First-principles data

We ran ωB97M(2)//PBE0-D3(BJ) on the gas-phase reaction InH2(SiMe3) → InH + SiHMe3 (remark: not checked against measurements) and found that its ΔH^‡(298 K), single step is 127.2 kJ/mol. When a free pair of neutral phosphorus and argon atoms (lowest electronic state found, spin-unrestricted) is calculated with scalar-relativistic r2SCAN, the ⟨S²⟩ at 0.45 Å is 0.75, the ⟨S²⟩ at 0.5 Å is 0.75, the ⟨S²⟩ at 0.6 Å is 0.75, the ⟨S²⟩ at 0.7 Å is 0.75, the ⟨S²⟩ at 0.8 Å is 3.76 and the ⟨S²⟩ at 0.9 Å is 3.77.